Compound  Case  Functional  Remark  Shortest edge of the pseudocubic cell [Å]  Middle edge of the pseudocubic cell [Å]  Longest edge of the pseudocubic cell [Å]
Pca2₁ ZrO2 with 6.25% Gd on cation sites, compensated by vacancies on 1.56% of O sites  epitaxially strained to the (111) plane of the polar phase at -1% biaxial strain, in its own lowest-energy orientation, single Zr30Gd2O63 SQS  r²SCAN  not checked against measurements  5.089  5.129  5.266
monoclinic P21/c ZrO2 co-doped with Y (12.5%) and Mo (6.25%) on the cation sublattice  zero stress, one Zr26Y4Mo2O64 special quasirandom structure (SQS)  r²SCAN  not checked against measurements  5.177  5.246  5.347